First-principles data

According to HSE06//r²SCAN+rVV10, hydroxyl-terminated m-HfO2 (-111), 2.3 terminal plus 2.3 bridging OH per nm², at a HCl coverage of 6.1 per nm² (1.31 nm² slab cell) has a valence band edge of the top half of the slab, referenced to the vacuum level of -8.54 eV and a LUMO level of the upper half of the slab relative to vacuum of -3.12 eV.